First-principles data

single gas-phase pair of neutral O and Cs atoms, state: lowest found, energy reference: free atoms by scalar-relativistic ωB97M-V (remark: not checked against measurements) -> two-body interaction energy at 1.8 Å separation -1.820 eV, two-body interaction energy at 2 Å separation -2.880 eV
gaseous TiCpMe2, name: (cyclopentadienyl)dimethyltitanium by ωB97M-V//ωB97X-D3(BJ) (remark: not checked against measurements) -> vertical ionization potential 7.00 eV, first adiabatic ionization energy 6.77 eV, vertical EA 0.26 eV, adiabatic electron affinity EA_ad 0.63 eV, anion VDE 0.82 eV
diamond cubic Si in Fd-3m, Sc on Si's site, net spin 0 μB at charge +1 and 1 μB at charge 0, in a metastable form at charge +1 by HISS (remark: this method missed its lab check) -> (+1/0) thermodynamic transition level above the valence band edge 0.05 eV, (+1/0) thermodynamic transition level below the conduction band edge 1.37 eV
Al(CH3) adlayer on Al-terminated Al3Ta(110), simulation cell of 1.4 nm² in the surface plane by RPBE//rev-vdW-DF2 (remark: not checked against measurements) -> integral formation energy per adsorbate at 12.2 nm⁻², Al(s)/CH4(g)/H2(g) references 1.27 eV
the reaction Si(CH3)3(OC(CH3)(CHC(CH3)(O)))* → Si(CH3)2(OC(CH3)(CHC(CH3)(O)))* + CH3* on Ir(111) by rev-vdW-DF2 (remark: this method missed its lab check) -> activation energy (E_a) relative to the adsorbed reactant state 1.18 eV, saddle-point energy with respect to the gaseous reactant -1.03 eV
the gas-phase dissociative ionization e⁻ + GeMeCl3 → GeCl3 + CH3⁺ + 2 e⁻ by CCSD(T)//ωB97X-D3(BJ) (remark: not checked against measurements) -> 0 K thermochemical threshold energy 13.24 eV
Cu5Ca in No. 191, single-crystalline, specularity parameter p = 0, average over crystal orientations by PBEsol + a Boltzmann size-effect model (remark: not checked against measurements; its bulk resistivity comes from a calculation that missed its lab check) -> thin-film resistivity at 295 K and 5 nm thickness 14.9 micro-ohm cm, thin-film resistivity at 295 K and 10 nm thickness 10.4 micro-ohm cm, thin-film resistivity at 295 K and 20 nm thickness 7.90 micro-ohm cm, thin-film resistivity at 295 K and 50 nm thickness 6.34 micro-ohm cm
bixbyite In2O3 in Ia-3, Ti on In's site next to interstitial O, charge 0, spin 1/2, on the In site with 6 O at a mean 2.19 Å, about C1 symmetry, nucleus: O with 1 Ti at 1.85 Å, 1 O at 2.04 Å and 1 In at 2.15 Å, part of the defect and with the most spin by PBEsol on HSE06 geometries (remark: this charge is never the stable one) -> ¹⁷O isotropic hyperfine coupling constant -33.2 MHz, ¹⁷O anisotropic hfi parameter (A∥ − a)/2 -74.4 MHz, ¹⁷O quadrupolar coupling constant C_Q -6.09 MHz, Voronoi spin population of the atom 0.481 electrons
H-covered Ge(001)-2×1, strained by −3.0% in its plane, reaction H* + H* → H2(g) (recombinative desorption) at the two atoms of one dimer (Ge-H and Ge-H), 2.41 nm² cell by transition-state theory on HSE06-D3(BJ)//r²SCAN+rVV10 (remark: r2SCAN+rVV10 missed its lab check on barriers) -> log10 of the rate coefficient for crossing the barrier, in s⁻¹, at 300 °C -5.3, log10 of the rate coefficient for crossing the barrier, in s⁻¹, at 400 °C -2.5, log10 of the rate coefficient for crossing the barrier, in s⁻¹, at 500 °C -0.3
amorphous Si3N4 with 4.3 NH2 and 4.3 NH per nm², Ru atom (in C9H10O2Ru; bonded to 8 C) of reacted RuCpEt(CO)2 (inserted into a surface Si-N bond), coverage 0.86 per nm² by HSE06 ΔSCF on r²SCAN+rVV10 geometries (remark: its lab check passed, but had no case like this; one small patch, and a learned potential made the glass; the surface is metastable, as it has a lower form; its calibration, in a metal, may not carry over; other products may be lower; less sure for a transition metal in a compound) -> binding energy E_b of the ruthenium 3d5/2 level with respect to the vacuum level of the surface without adsorbates (calibrated to one measured line) 284.46 eV
YF3(010), top Y atom (originally bonded to 8 F) carrying 1 TMEDA (TMEDA = tetramethylethylenediamine), 1.66 nm² cell by r²SCAN+rVV10 -> atoms-in-molecules (AIM) Bader charge of Y 2.41 e, total net charge on the ligands (Bader) 0.12 e, outward displacement of the Y atom 0.19 angstrom, shortest bond length between the Y atom and the surface 2.25 angstrom, number of unbroken bonds between the Y atom and the surface 8
the reaction Ru(cymene)(chd)* → Ru(cyclo[C(CH(CH3)2)CHCHC(CH2)CHCH])(chd)* + H* on Ru(0001) precovered with 0.6 cymene per nm², 1.59 nm² cell, chd: 1,3-cyclohexadiene, cymene: p-cymene by harmonic transition-state theory on r²SCAN+rVV10//rev-vdW-DF2 (remark: the same calculation in rev-vdW-DF2 missed its lab check on clean surfaces' barriers; any barrier to entering the layer is left out; may be too fast, as any rise to the separated fragments isn't counted) -> log10 of the reactive sticking probability at 300 °C, assuming no blocking by the layer 0.0
FSG (SiOF) with 7 at.% F (modeled as Si36F8O68), reaction Si-O + HCl → Si-Cl + H-O of one molecule with one Si-O bond, at one 1.62 Å bond picked for a low product, with the attacked Si bonded to 1 F and 3 O, and the leaving O to 2 Si at an angle of 135° to the bond, in the product by r²SCAN+rVV10 (remark: the glass is a bond-switching model) -> net Bader charge of the silicon atom under attack 3.20 e, Bader charge of the leaving oxygen -1.47 e, net Bader charge on the reacting molecule's Cl -0.75 e, Bader charge on the transferred H atom 0.68 e
electron-attachment-induced fragmentation of gaseous Zn(NH2) into NH2⁻ and a neutral zinc atom by r²SCAN-D4//ωB97X-D3(BJ) (remark: not checked against measurements) -> 0 K thermochemical threshold energy 0.60 eV
clean molybdenum (110) surface, reaction ZnEt2 → ZnEt* + Et* (ZnEt2 = diethylzinc) at a full inhibitor layer of (dimethylamino)trimethylsilane (bound by SiMe3(NMe2) → SiC5H14N* + ½ H2; 2.0 per nm²), surface cell area 1.54 nm², p = 10 Pa by transition-state theory on r²SCAN+rVV10 (remark: not checked against measurements; a lower path may exist; from a constrained structure, not a true saddle; the inhibitors move aside, over an unknown barrier; the top may be a constrained point on the way into the layer; with estimated vibrations) -> log10 of the site-normalized net reaction rate in s⁻¹ at 150 °C, with competing channels neglected -0.1, log10 of the site-normalized net reaction rate in s⁻¹ at 250 °C, with competing channels neglected 1.0, log10 of the site-normalized net reaction rate in s⁻¹ at 350 °C, with competing channels neglected 0.7
amorphous indium gallium oxide with an atomic In:Ga ratio of 1:5, Ga atom (neighbours O at 1.88, 1.90, 1.98, 1.98 and 2.01 Å; nearest metal Ga at 2.88 Å; 4.74 Å from the defect) at an O vacancy holding one H (charge 0; as H on metal; the missing O was bonded to 3 Ga; nearest metals Ga at 1.9 Å, Ga at 1.9 Å, Ga at 2.0 Å, Ga at 3.1 Å and Ga at 3.6 Å) by DFT (r2SCAN) (remark: not checked against measurements; a learned potential made the glass; this method's Ga and In couplings were 30 to 70% too small in two measured radicals; the isotropic part lacks core polarization; this form is never the stable one in HSE06) -> A_iso(⁶⁹Ga) 50.8 MHz, smallest-magnitude principal value of the ⁶⁹Ga hyperfine tensor 49.7 MHz, principal ⁶⁹Ga hyperfine coupling constant of intermediate magnitude 49.8 MHz, largest-magnitude principal value of the ⁶⁹Ga hyperfine tensor 53.0 MHz